{"compound": "amorphous Al₂O₃/amorphous SiO₂ heterostructure", "system": "interstitial H (charge -1; 0.5 Å into the amorphous Al2O3 from the interface; nearest its centre are H at 0.0 Å, Al at 1.6 Å and Al at 2.3 Å) in a stack", "method": "PBEsol on HSE06 geometries", "remark": "atoms' shifts narrowly missed their lab check; one small model of the interface; includes a wider rearrangement of the stack", "defect-induced initial-state Al 2p CLS of a single atom at 1.6 Å from the centre of the defect [eV]": -0.71, "defect-induced initial-state Al 2p CLS of a single atom at 2.3 Å from the centre of the defect [eV]": -0.52, "defect-induced initial-state O 1s CLS of a single atom at 2.3 Å from the centre of the defect [eV]": -0.86, "defect-induced initial-state Al 2p CLS of a single atom at 2.4 Å from the centre of the defect [eV]": -0.30, "defect-induced initial-state O 1s CLS of a single atom at 2.4 Å from the centre of the defect [eV]": -1.13, "defect-induced O 1s core-level binding energy shift (initial-state approximation, single atom at 2.5 Å from the defect centre, lower-valued of 2 groups there) [eV]": -0.13}
{"compound": "amorphous Al₂O₃/amorphous InGaZn₄O₇ heterostructure", "system": "O vacancy with added 2 F (charge 0; 0.9 Å into the amorphous Al2O3 from the interface; nearest its centre are F at 0.8 Å, Al at 1.5 Å and F at 1.7 Å) in a stack", "method": "PBEsol on HSE06 geometries", "remark": "atoms' shifts narrowly missed their lab check; one small model of the interface", "defect-induced initial-state Al 2p CLS of a single atom at 4.3 Å from the centre of the defect [eV]": -0.03}